* gaseous GeOBr2, name: dibromooxogermanium: B2GP-PLYP-D3(BJ)//ωB97X-D3(BJ) vertical ionization energy 10.63 eV
* gaseous SeHI, name: hydridoiodoselenium: B2GP-PLYP-D3(BJ)//ωB97X-D3(BJ) (remark: not checked against measurements) vertical ionization energy 8.84 eV, adiabatic ionization energy 8.84 eV, adiabatic electron affinity 1.90 eV